DFT results

Crystal  Space group  Case  Method  Remark  Result
Si–H bond-breaking reaction of the model silicon cluster SiH$_2$(SiH$_3$)-H with OH⁻ in water  -  3 extra explicit H2O, [etchant] = 1 M, associative pathway  ωB97M-V/SMD//B3LYP-D4  this method missed its lab check  electronic energy change from the isolated reactants to the product complex -91.4 kJ mol⁻¹
fluorinated (0001) surface of wurtzite ZnO (initial bridging F coverage 5.6 nm⁻²) at an adsorbed HF coverage of 7.4 nm⁻²  -  1.08 nm^2 surface supercell  rev-vdW-DF2//r2SCAN+rVV10  a rebuilt layer, which a real surface needn't reach; the polar slab has an unscreened field  vacuum potential energy step change from the unmodified surface, relative to the deep-slab potential -0.37 eV
zinc blende GaP  -  P vacancy, charge +1, atom: Ga with 3 P at 2.38 to 2.44 Å, 2.1 Å from the defect  HSE06 ΔSCF on r2SCAN geometries  such values missed their lab check, which had only other elements  Ga 2p core-level shift relative to the perfect crystal 0.12 eV
β-Si$_3$N$_4$  P6$_3$/m  Mn interstitial, under the most favourable growth conditions for the dopant, Δμ_Mn = -0.26 eV relative to the elemental phase  r2SCAN with HSE06 band edges  a lower state may be missing; not checked against measurements  E$_{form}$ at the VBM (q = +2) -2.03 eV; E$_{form}$ at the VBM (q = +1) 0.76 eV; E$_{form}$ at the VBM (q = 0) 5.04 eV; E$_{form}$ at the VBM (q = -1) 10.53 eV; E$_{form}$ at the VBM (q = -2) 15.20 eV; E$_{form}$ at the VBM (q = -3) 20.64 eV